Calculated properties

With RPBE, we obtain for P at the (10$\bar{1}$2)[1$\bar{2}$10] symmetric tilt grain boundary in hcp Ru (areal solute density 1.46 atoms/nm²) (remark: the same calculation in r2SCAN missed its lab check) a segregation energy at the most favorable segregation site, referenced to the lowest-energy bulk Ru site (negative means segregation is favorable) of -1.41 eV.